First-principles data

crystal & space group & system & theory & cell volume per atom [Å^3/atom] \\
\hline
trigonal InGaAlN$_{3}$ & P3m1, No. 156 & +2.4% [0001] uniaxial strain & PBEsol & 12.6 \\
rhombohedral Na$_{2}$HfMoO$_{6}$ & R3, No. 146 & - & PET-OMAD-S (machine-learned potential) & 11.9 \\
tetragonal ordered AlSb$_{0.5}$As$_{0.5}$ & P-4m2, No. 115 & - & SevenNet-l3i5 (machine-learned potential) & 27.2 \\
tetragonal ordered Si$_{0.5}$Ge$_{0.25}$Sn$_{0.25}$ & P-4m2, No. 115 & - & LDA & 23.5 \\
monoclinic PtNi$_{2}$ & P2/m, No. 10 & +0.5% isotropic strain within the (001) plane & EAM (force field) & 11.9 \\
Cu4OS & P-43m & - & PBE & 16.3 \\
orthorhombic NbMoSe$_{4}$ & Pmma, No. 51 & at 2 gigapascals & rVV10 & 21.2 \\
tetragonal AuGaTe$_{2}$ & P4/nmm, No. 129 & +3% isotropic strain within the (001) plane & MACE-MPA-0 (machine-learned potential) & 26.4 \\
cubic ZrTaF$_{6}$ & Fm-3m, No. 225 & - & r²SCAN & 17.9 \\
orthorhombic Pb$_{3}$HfNb$_{2}$O$_{9}$ & Cmmm, No. 65 & - & SevenNet-0 (machine-learned potential) & 14.1 \\
monoclinic Au$_{10}$SnBi & C2, No. 5 & -1.6% [100] uniaxial strain & PBE & 19.4 \\
tetragonal FePdB$_{2}$ & I-4m2, No. 119 & - & PBEsol & 8.9 \\